First-principles data

clean Cu2O(111) slab, Br atom (bonded to Cu of the surface) of reacted HBr (split into Br (on Cu) and H (on O)), coverage 0.81 per nm² | HSE06 ΔSCF on r2SCAN+rVV10 geometries (remark: its lab check passed, but had no case like this; another termination may be more stable; the surface is metastable, as it has a lower form; includes a rearrangement of the slab; other products may be lower) | Br 3d5/2 BE (vs. E_vac of the adsorbate-free surface, one-point calibration to experiment): 73.47 eV
hydroxylated α-Al2O3(0001), with 15.3 bridging OH per nm², Br atom (in Br5Ta; bonded to Ta; accepting 2 H bonds from O; one of 5 alike) of reacted TaBr5 (turned into Br5HOTa (with OH from the slab, with no bond to the surface)), coverage 0.73 per nm² | HSE06 ΔSCF on r2SCAN+rVV10 geometries (remark: its lab check passed, but had no case like this; other products may be lower) | Br 3d5/2 BE (vs. E_vac of the adsorbate-free surface, one-point calibration to experiment): 73.03 eV
hydroxylated (001) surface of anatase TiO2 with 4.7 terminal OH groups per nm², Br atom (in Br3Ti; bonded to Ti; one of 2 alike) of the adsorbed product of the step O-H* + TiBr4 → O-TiBr3* + HBr, coverage 0.78 per nm² | HSE06 ΔSCF on r2SCAN+rVV10 geometries (remark: its lab check passed, but had no case like this; the real surface's full reconstruction is left out; the product may have lower forms) | Br 3d5/2 BE (vs. E_vac of the adsorbate-free surface, one-point calibration to experiment): 74.05 eV
bare β-Si3N4(10-10), Br atom (bonded to Si of the surface) of reacted HBr (split into Br (on Si) and H (on N)), coverage 0.76 per nm² | HSE06 ΔSCF on r2SCAN+rVV10 geometries (remark: its lab check passed, but had no case like this; other products may be lower) | Br 3d5/2 BE (vs. E_vac of the adsorbate-free surface, one-point calibration to experiment): 75.54 eV